{"formula": "MoO2Cl2 adsorbate on Si(111) with a complete Si–CH3 termination layer", "case": "intact molecule, surface coverage 0.87 nm^-2", "xc": "r2SCAN+rVV10", "remark": "the gap nearly closes, so it's sensitive to the cell and method", "deformation energy of the surface [eV]": 0.00, "deformation energy of the adsorbate [eV]": 0.00, "interaction energy of the deformed adsorbate and surface [eV]": -0.37, "nonlocal dispersion term of the adsorption energy [eV]": -0.23, "zero-point energy change on adsorption [eV]": 0.00, "highest harmonic wavenumber of the adsorbate [cm-1]": 1022}
{"formula": "Et2S adsorbed on α-cristobalite SiO2(101) with 4.9 single silanols per nm²", "case": "intact molecule, surface coverage 0.61 nm^-2", "xc": "r2SCAN+rVV10", "deformation energy of the surface [eV]": 0.15, "deformation energy of the adsorbate [eV]": 0.02, "interaction energy of the deformed adsorbate and surface [eV]": -0.92, "nonlocal dispersion term of the adsorption energy [eV]": -0.30}
{"formula": "GaCl3 adsorbed on amorphous HfO2 with 6.7 OH per nm²", "case": "coverage 0.84 per nm², intact", "xc": "r2SCAN+rVV10", "remark": "one small patch, and a learned potential made the glass; a bond of the surface opens", "deformation energy of the surface [eV]": 0.95, "deformation energy of the adsorbate [eV]": 0.72, "interaction energy of the deformed adsorbate and surface [eV]": -4.06, "nonlocal dispersion term of the adsorption energy [eV]": -0.39, "zero-point energy change on adsorption [eV]": 0.03, "highest harmonic wavenumber of the adsorbate [cm-1]": 396}